Calculated properties

We ran WC on the (11-20) facet of RbAlPH [P63mc, #186] (thickness t = 5.9 Å) (remark: doubtful: it includes the strain energy of another functional's geometry) and found that its surface energy per unit area is 0.59 J/m^2.

When the (10-10) surface of Ta2RuN3 [P-62m] (17.7 Å film) is calculated with optB88-vdW (remark: doubtful: it includes the strain energy of another functional's geometry), the surface energy per unit area is 3.26 J/m^2.

We ran r²SCAN on Ir2Co [C2/m, #12] and found that its electronic DOS in a window of about ±0.4 eV centered on the Fermi energy is 0.988 states/eV per atom, its spin polarization around the Fermi energy is -5.15 % and its maximum spin magnetic moment on a single atom is 2.046 μ_B.

When the (010) surface of MoSi3C4 [Cm] (7.7 Å film) is calculated with PET-OMat-S (machine-learned potential), the surface energy per unit area is 2.06 J/m^2.

We ran DSH on Rb2Na2ThO4 [C2/m, #12] and found that its calculated largest gap near E_F is 5.181 eV and its calculated HOMO-LUMO gap is 5.181 eV.

We ran LAK on a neutral palladium monovacancy (12-fold site) in ScPd5Sb [P4/mmm, #123] (28-atom supercell) and found that its electronic DOS in a window of about ±0.4 eV centered on the Fermi energy is 0.268 states/eV per atom.

We ran GW (G0W0@r2SCAN) on In4TeSe2S [P2/m, #10] and found that its calculated VBM–CBM gap is 1.43 eV.

When the (100) surface of YNbIr2Sb2 [Pmn21] (8.9 Å film) is calculated with revTPSS (remark: doubtful: it includes the strain energy of another functional's geometry), the surface energy per unit area is 1.67 J/m^2.

We ran HSE06 on the (100) facet of Mg6AuZn [I4/mmm, #139] (thickness t = 4.6 Å) and found that its electronic DOS in a window of about ±0.2 eV centered on the Fermi energy is 0.350 states/eV per atom.

When Zr2O [P-31m, #162] is calculated with r²SCAN, the cell parameter a is 5.629 Å and the unit cell dimension c is 5.210 Å.

When a substitutional hafnium impurity at the barium site (site 1 of 3) in Ba5Ta4O15 [P-3m1, #164] (1-in-5 replacement) is calculated with optB88-vdW (remark: doubtful: it includes the strain energy of another functional's geometry), the substitution energy E_sub is 4.13 eV.

When a substitutional aluminum impurity at the silicon site in Rh2Si [Pnma, #62] (1-in-8 replacement) is calculated with HSE06, the electronic DOS in a window of about ±0.4 eV centered on the Fermi energy is 0.464 states/eV per atom.

We ran r²SCAN on a substitutional iridium impurity at the ruthenium site (site 1 of 2) in Hf5Ru3 [P4/mmm, #123] (1-in-12 replacement) and found that its electronic DOS in a window of about ±0.4 eV centered on the Fermi energy is 0.663 states/eV per atom.

We ran PET-OMat-S (machine-learned potential) on a substitutional hafnium impurity at the tantalum site in TiTaMoRu [F-43m, #216] (1-in-8 replacement) and found that its substitution energy E_sub is 0.23 eV.

We ran r2SCAN+rVV10 on a substitutional iron impurity at the copper site in Cu3Au-type PtCu3 (1-in-24 replacement) and found that its electronic DOS in a window of about ±0.4 eV centered on the Fermi energy is 0.399 states/eV per atom, its spin polarization around the Fermi energy is -13.19 %, its M_tot per cell is 4.265 μ_B and its maximum spin magnetic moment on a single atom is 3.457 μ_B.

We ran HSE06 on the (11-20) surface of TaMoSi2C4 [P3m1] (6.3 Å film) and found that its IP is 4.57 eV.